Calculated properties

[HSE06] ZnCs₂SiS₄ [C2]: computed E_g = 4.65 eV
[r²SCAN] UMgSr₂O₆ [C2/m]: computed E_g = 2.37 eV
[HSE06] molybdenum dinitride [P6̄m2]: computed E_g = 1.25 eV
[HSE06] Cu2B2S3 [C2/m]: computed E_g = 2.81 eV
[r2SCAN+U] CrRb₃F₆ [Fm3̄m]: computed E_g = 4.30 eV
[r²SCAN] Zr2Ag [I4/mmm]: computed E_g = 0.00 eV
[r2SCAN+U] V₃Ba₂O₉ [P2₁]: computed E_g = 1.69 eV
[HSE06] double perovskite MgCa₂TeO₆: computed E_g = 5.18 eV
[HSE06] CuSrBSe₃ [Cmcm]: computed E_g = 2.30 eV
[HSE06] SrFe2P2 [I4/mmm]: computed E_g = 0.00 eV; vs experimental value: band gap 0 eV (a metal, no gap)
[PBE] NaTl-type GaLi: computed E_g = 0.00 eV
[an optimally tuned hybrid with spin-orbit coupling] PtCs₂As₂ [Cmcm]: computed E_g = 2.07 eV